Simulation summary

[r2SCAN+rVV10] a single Ru adatom on monolayer WS2 under 3% of biaxial tension (remark: this method missed its lab check on metal adatoms): atomic adsorption energy with respect to the isolated atom (negative means binding) = -2.691 eV